DFT results

Within transition-state theory on r2SCAN+rVV10, the reaction O-H* + Ru(EtCp)2 → O-Ru(EtCp)* + EtCpH (Ru(EtCp)2 = bis(ethylcyclopentadienyl)ruthenium) on amorphous HfO2 with 6.7 OH/nm² (1.19 nm² supercell, gas pressure 10 Pa) (remark: not checked against measurements; one patch of a glass that a learned potential made) is found to have a Arrhenius activation energy of desorption of the gaseous product (250 °C) of 1.26 eV, a log10 of the prefactor of desorption of the gaseous product in s⁻¹ (250 °C) of 18.7 and a log10 of the rate constant of desorption of the gaseous product in s⁻¹ (250 °C) of 6.6.

The reaction [C2H3O2]* + MoF6 → F* + [C2H3O2]MoF5 at a full inhibitor layer of acetic acid (bound by AcOH + OH* → C2H3O2* + H2O; 3.4 per nm²), less one molecule per cell, on amorphous SiO2 with 4.1 OH/nm² (1.45 nm² supercell, gas pressure 10 Pa) was studied in transition-state theory on r2SCAN+rVV10 (remark: not checked against measurements; one patch of a glass that a learned potential made; the slab has a lower form; with estimated vibrations), where its Arrhenius activation energy of desorption of the gaseous product (400 °C) equals 0.90 eV, its log10 of the prefactor of desorption of the gaseous product in s⁻¹ (400 °C) equals 19.0 and its log10 of the rate constant of desorption of the gaseous product in s⁻¹ (400 °C) equals 12.3.